At the PBEsol level, a Σ = 19 (116) symmetrical tilt boundary about the [1-10] axis in b.c.c. Ta (remark: not checked against measurements) shows a separation energy of 4.47 J/m².
According to r²SCAN-D4//ωB97X-D3(BJ), the entrance-channel complex of the gas-phase Al(CH3)2Cl + CH3 → Al(CH3)2 + CH3Cl abstraction (doublet) (remark: not checked against measurements) has an enthalpy minus the summed enthalpies of the isolated reactants, all at 298 K of -33.9 kJ/mol.
According to optB88-vdW//rev-vdW-DF2, the reaction Ru(cymene)(chd)* → Ru(cyclo[CH2CHCHCHCHCH])(cymene)* + H* on Ru(0001) (chd: 1,3-cyclohexadiene, cymene: p-cymene) (remark: the same calculation in rev-vdW-DF2 missed its lab check) has an intrinsic activation energy of the surface step, from the adsorbed reactant of 0.75 eV and a transition-state energy referenced to the vapour-phase reactant of -1.01 eV.
According to ωB97M-V//ωB97X-D3(BJ), gaseous Mo(CO)(PMe3) (name: carbonyl(trimethylphosphine)molybdenum) (remark: a ground state's spin is unsure; spin-contaminated) has an energy of the optimised anion relative to the vertically formed anion of -0.03 eV.
At the LAK on r²SCAN geometries level, an In atom (bonded to 5 O; to 4 O without the defect; 2.74 Å from the defect) at interstitial H (charge -1; as a hydroxyl; nearest metals Zn at 2.3 Å, Ga at 2.3 Å, Zn at 2.6 Å, Zn at 2.7 Å and In at 2.7 Å) in amorphous phase of In-Ga-Zn-O with 4:2:3 cation stoichiometry (remark: such values missed their lab check, which had only other elements; a learned potential made the glass; metals trap two of the electrons, and in HSE06 such forms are almost never as stable as charge +1) shows a C_Q(¹¹⁵In) of 150 MHz.
At the r2SCAN level, Ga2O3 (C2/m, #12) (β-gallia-type structure, axes b < c < a, β = 104°, in shear on (100) along [00-1], other stresses relaxed) (remark: on a k-mesh that may miss the band edges) shows a theoretical E_gap (shear strain = 17.5%) of 2.35 eV, a theoretical E_gap (shear strain = 21%) of 2.18 eV and a theoretical E_gap (shear strain = 21.9%) of 2.15 eV.
According to PBE0-D3(BJ)//ωB97X-D3(BJ), the gas-phase dissociative electron attachment e⁻ + Mo(EtCp) → Mo⁻ + EtCp (remark: not checked against measurements) has a 0 K thermochemical limit for the reaction of 1.76 eV.
According to r²SCAN ΔSCF on r²SCAN+rVV10 geometries, a C atom (bonded to 3 C; the higher in binding energy of 2 such) of gaseous 2,4-dimethyl-1,3-pentadiene (Hdmpd) (isolated molecule) has an EB(C 1s) (E_vac = 0, calibrated to one experimental line) of 290.46 eV, an EB(C 1s) − EB(C 1s of C bonded to 4 H in gas-phase CH4) of -0.38 eV, an initial-state contribution to the carbon 1s chemical shift from carbon with 4 bonded hydrogen neighbours in CH4 vapour of 0.86 eV and a final-state component ΔE_final of the C 1s shift from C bonded to 4 H in CH4 gas of -1.24 eV.
At the optB86b-vdW level, an antiparallel bilayer of MoS2 in AbA BaB stacking (sites lettered from the bottom, anions in capitals) (remark: not checked against measurements; sensitive to the choice of valence shells) shows a perpendicular distance between facing atomic planes of neighbouring layers of 3.059 Å.
According to ωB97M-V/SMD//B3LYP-D4, the second intermediate in the aqueous cleavage of the Si-N bond of Si(NH2)2F-NH2 (a cluster model of silicon nitride) by HF (3 further explicit waters, etchant at 1 mol/L, associative path; at this point: adduct) has a Wiberg bond order between the central Si and the leaving N of 0.42, an IAO-derived charge of the silicon center of 1.87 e and an IAO charge on the leaving N of -0.78 e.
According to harmonic transition-state theory on rev-vdW-DF2, the surface reaction MoO(NH)(OH)(ads) → MoO(H2O)N(ads) on Mo/N-terminated β-Mo2N(001) (remark: this method missed its lab check on barriers) has a base-10 logarithm of the forward reaction rate constant in s⁻¹ at 200 °C of -2.8, a base-10 logarithm of the forward reaction rate constant in s⁻¹ at 300 °C of 0.1, a base-10 logarithm of the forward reaction rate constant in s⁻¹ at 400 °C of 2.1 and a base-10 logarithm of the reverse reaction rate constant in s⁻¹ at 300 °C of 7.9.
At the PBE0-D3(BJ)/SMD//B3LYP-D4 level, Si nitride Si-N bond cleavage by OH⁻ (SiF3-NHSi(OH)3 cluster, aqueous phase) (3 further explicit waters, etchant at 1 mol/L, associative path) (remark: this method missed its lab check) shows a ΔG(separated reactants → adduct IM3) at 25 °C of -74.5 kJ/mol, a G_rel of the 4th TS (Si–N bond-breaking step, 25 °C, separated reactants as reference) of -61.2 kJ/mol and a relative free energy of the product complex (PC) at 25 °C, with the sum of the isolated reactants set to zero of -104.3 kJ/mol.